Q: What does DFT-PBEsol give for the (100) surface of BaMnPF (P4/nmm) (5.9 Å film)?
A: The electronic density of states near the Fermi level (within about 0.2 eV) is 0.321 states/eV per atom, the spin polarization near E_F is -29.11 % and the largest local magnetic moment (spin contribution) is 2.143 Bohr magnetons.

Task: estimate the DFT-r2SCAN result for BaMnRhP₂ (I4̄m2, tetragonal).
Answer: formation energy from the elements -0.94 eV per atom

Q: What does rev-vdW-DF2 give for Ag_Au in face-centered cubic Au (x_Ag = 12.5%)?
A: The electronic density of states near the Fermi level (within about 0.4 eV) is 0.310 states/eV per atom.

Q: What does r2SCAN+rVV10 give for Al_Ga in Sr₄GaSi₃ (Pmm2, orthorhombic) (1 out of 4)?
A: The substitution energy is 0.50 eV.

Q: What does DFT-r2SCAN give for Hf₂Zr₄CO₂ (C2/m, monoclinic)?
A: The electronic density of states near the Fermi level (within about 0.4 eV) is 0.711 states/eV per atom, the arithmetic mean of the Voigt and Reuss shear moduli is 74.54 GPa, the Hill-averaged Young's modulus is 195.2 GPa, the E_mix (ref. Zr₆CO₂ and Hf₆CO₂, both P3̄1m) is -1.183 meV atom⁻¹, the ν_VRH is 0.309 and the longitudinal wave velocity of the polycrystalline aggregate is 5.533 km/s.

Task: estimate the PET-OMAD-S (machine-learned potential) result for Hf₅TiCuTe₂ (Amm2, orthorhombic).
Answer: arithmetic mean of the Voigt and Reuss shear moduli 55.74 GPa, Hill-averaged Young's modulus 145.2 GPa, highest phonon frequency at q = 0 for the cell used in the calculation 235.2 cm-1, E_mix (ref. Hf₆CuTe₂ and Ti₆CuTe₂, both P6̄2m) 21.95 meV atom⁻¹, ν_VRH 0.302 and longitudinal wave velocity of the polycrystalline aggregate 4.093 km/s

Task: estimate the DFT-PBEsol result for CaMgLaAg (P4mm).
Answer: electronic density of states near the Fermi level (within about 0.4 eV) 0.856 states/eV per atom

Task: estimate the DFT-HSE06 result for As_In in NaCl-type InTe (x_As = 6.25%) (remark: doubtful: this method may have relaxed the cell to another structure than the given one).
Answer: electronic density of states near the Fermi level (within about 0.4 eV) 0.387 states/eV per atom

Task: estimate the DFT-PBEsol result for Mg4Ag2Cu (R-3m).
Answer: electronic density of states near the Fermi level (within about 0.4 eV) 0.329 states/eV per atom

Task: estimate the DFT-HSE06 result for a (110)-oriented CoPt₂Ni surface (Pmm2, orthorhombic) (6.5 Å thick layer).
Answer: WF 4.90 eV

Q: What does DFT-r2SCAN give for Cr₂RhN (R3m, rhombohedral)?
A: The electronic density of states near the Fermi level (within about 0.2 eV) is 0.875 states/eV per atom and the average v_F is 2.720 10⁵ m/s.

Q: What does DFT-r2SCAN give for a (101)-oriented CoPd₄Al₅ surface (P4/mmm, tetragonal) (11.6 Å thick layer)?
A: The electronic density of states near the Fermi level (within about 0.2 eV) is 0.351 states/eV per atom, the spin polarization near E_F is -0.12 % and the largest local magnetic moment (spin contribution) is 0.982 Bohr magnetons.

Q: What does rVV10 give for S_Cl in rhombohedral YOCl (1 out of 8) (remark: doubtful: differences from other cells or methods may come from unequal k-meshes, smearings or other settings)?
A: The largest local magnetic moment (spin contribution) is 0.666 Bohr magnetons.

Q: What does DFT (LDA) give for Ga substituting for Al (4-fold site) in CaAgAl6 (P4/mmm) (1 in 24)?
A: The electronic density of states near the Fermi level (within about 0.4 eV) is 0.274 states/eV per atom.

Q: What does DFT-PBEsol give for PdCu₃ (P6₃/mmc, hexagonal)?
A: The electronic density of states near the Fermi level (within about 0.2 eV) is 0.355 states/eV per atom.

Q: What does DFT-HSE06 give for Sb_Cd in chalcopyrite CdSiAs₂ (1 out of 8)?
A: The computed gap between the highest occupied and lowest unoccupied levels is 0.000 eV.

Task: estimate the DFT-r2SCAN result for a (100)-oriented TiW₂Mn surface (P4/nmm, tetragonal) (6.5 Å thick layer) (remark: doubtful).
Answer: computed band gap 0.00 eV

Task: estimate the DFT-r2SCAN result for a neutral Te vacancy (8-fold site) in Sc7As2Te2 (Imm2) (33-atom cell, from the pure elements).
Answer: formation energy E_f 3.97 eV

Q: What does r2SCAN+D3(BJ)-ATM give for Sr₂SnS₃Se (Ama2, orthorhombic)?
A: The computed maximum gap around the Fermi energy is 2.688 eV and the computed gap between the highest occupied and lowest unoccupied levels is 2.688 eV.

Q: What does DFT (LDA) give for neutral Ni_Mg in Mg₂Ni₃B (R3̄m, rhombohedral) (supercell of 24 atoms)?
A: The electronic density of states near the Fermi level (within about 0.4 eV) is 0.602 states/eV per atom.

Task: estimate the GW (G₀W₀@PBE) result for Ca4ZnCdN4 (Cmmm).
Answer: computed band gap 0.96 eV

Task: estimate the r2SCAN-L result for a (110)-oriented fluorite PaO₂ surface (9.5 Å thick layer).
Answer: WF 2.13 eV

Task: estimate the optB88-vdW result for Ta_W in WAs₂ (C2/m, monoclinic) (x_Ta = 16.7%).
Answer: electronic density of states near the Fermi level (within about 0.4 eV) 0.434 states/eV per atom

Q: What does DFT-PBEsol give for a neutral Pd-on-Pt antisite (4-fold site) in Ca2Pt3PdSi4 (C222) (30-atom cell)?
A: The electronic density of states near the Fermi level (within about 0.4 eV) is 0.425 states/eV per atom.